DFT results

Ni3Sn4 (space group P-3m1) was studied in r2SCAN (remark: doubtful: the average over energy may be far from the value at the Fermi level itself, and can even change the other way), where its DOS within ~0.2 eV of E_F equals 0.456 states/eV per atom. Co2FeAl (space group Fm-3m) was studied in PBEsol, where its calculated band gap equals 0.00 eV. Within EAM (force field), Co2NiAg (space group P21/m) (remark: without LO-TO splitting) is found to have an ω_max(Γ) of 274 cm⁻¹. Within r2SCAN+D3(BJ)-ATM, C4H6N2O4 (space group P-1, no. 2) (remark: doubtful) is found to have a directionally averaged hole effective mass (harmonic mean) of 3.405 m_0. ZrPdPb (space group F-43m) (on the lattice of TiPdPb) was studied in HSE06, where its avg. NN distance r_NN equals 2.703 Å and its mean Zr-site bond distance (CN = 4) equals 2.703 Å. Within GW (G0W0@r2SCAN), PbTlGeO3F (space group P-6m2, no. 187) is found to have a calculated band gap of 3.95 eV. Mo2MnMgO8 (space group P2, no. 3) ((010) in-plane biaxial strain of -0.5%) was studied in r2SCAN, where its calculated band gap equals 0.83 eV. AgNi2RhMg4 (space group R-3m, no. 166) was studied in SCAN, where its DOS within ~0.2 eV of E_F equals 0.503 states/eV per atom. AlAgY (space group Imm2, no. 44) was studied in HSE06, where its DOS within ~0.2 eV of E_F equals 0.360 states/eV per atom, its VRH shear modulus G equals 46.93 GPa, its VRH-averaged elastic modulus E equals 117.1 GPa, its Poisson's ratio (Hill) equals 0.247, its aggregate compressional wave velocity V_P equals 4.950 km/s and its polycrystalline shear wave velocity equals 2.867 km/s. V2ErRb3O8 (space group P-3m1, no. 164) ((11-20) in-plane biaxial strain of +1.2%) was studied in HSE06 (remark: not the ground state), where its calculated band gap equals 4.96 eV. Within CAM-B3LYP, CuAs2O6 (space group P-1, no. 2) (-0.8% [010] uniaxial strain) is found to have a net spin moment of 0.11 μ_B/atom. Within AM05, Sr2ZnN2O8 (space group C2/m) (remark: doubtful: it includes the strain energy of another functional's geometry) is found to have a formation energy of -1.36 eV atom⁻¹.